r2SCAN on r2SCAN+rVV10 geometries gives a surface O atom (bonded to 2 Hf, and to Ti of the adsorbate; 0.2 Å above the adsorbate-free surface's top heavy atom) beside reacted TiI4 (split into I3Ti (on Hf and O) and I (on Hf)) on clean (1̄11)-oriented monoclinic HfO₂ surface (θ = 0.76 nm⁻²) (remark: other products may be lower) a Bader charge of O (ground state) of -1.17 e and a Bader charge of O (with the core hole, counting its charge) of -0.75 e.
r2SCAN on r2SCAN+rVV10 geometries predicts that an O atom (bonded to C and Hf, and to Zr of the surface) of intact adsorbed Hf(MeCp)2Me(OMe) on hydroxylated (1̄11) surface of monoclinic ZrO₂ with 4.5 bridging OH groups per nm² (θ = 0.75 nm⁻²) has a Bader charge of O (ground state) of -1.24 e, a Bader charge of O (with the core hole, counting its charge) of -0.74 e and an adsorbate's gain of Bader electrons with the core hole (which overstates the charge transfer) of 0.17.